DFT results

Within HSE03, the (001) surface of TaNbGe in Pnma (12.7 Å film) is found to have a DOS near E_F (about ±0.2 eV) of 0.477 states/eV per atom. The (100) surface of HfTaAu in P4/nmm (10.3 Å film) was studied in PBEsol, where its DOS near E_F (about ±0.2 eV) equals 0.847 states/eV per atom. A Cd atom occupying an Al lattice site in AlCuSe2 in R3m (1 in 7) was studied in HSE06, where its DOS near E_F (about ±0.4 eV) equals 0.139 states/eV per atom. A Pb atom occupying an In lattice site in Ga4In2As3Sb3 in P31m (1 in 6) was studied in r2SCAN+rVV10 (remark: doubtful: it includes the strain energy of another functional's geometry), where its substitution energy equals 1.14 eV.